Computed values

Compound; Space group; System; Method; Electron work function [eV]
hexagonal Ti4AlSiN2(11-20) slab; P-6m2, no. 187; 7.4 Å thick layer; DFT-PBEsol; 3.44
LuAuSi; P-6m2; (11-20) surface, 4.3 Å film; DFT-PBEsol; 4.28